Computed values

Compound	Space group	Case	Functional	Result
HfNTi2	C222_1	-	r2SCAN meta-GGA	bulk modulus 167 GPa
ordered ZnSn0.5Si0.5N2	Pmn2_1	-	r2SCAN meta-GGA	bulk modulus 181 GPa
D019 Al3Gd	-	-	r2SCAN meta-GGA	mean energy of a set of vacancies 1.80 eV
stannite Ag2CdGeSe4	-	-	r2SCAN meta-GGA	volume 26.4 Å³/atom
B2 PdBe	Pm-3m	-	DFT-LDA	magnetic moment 0.00 μB/atom
AgGaMg2Te4	I-42m	-	HSE06 hybrid DFT	calculated band gap 2.18 eV
MgZrN2	I41/amd	-	a fit to the RPA's screening (on r2SCAN's bands)	inverse range of the screening 1.42 Å⁻¹
Hf3Lu4O12	P-1	neutral Lu vacancy	r2SCAN meta-GGA	change of the net moment by a vacancy 1 μB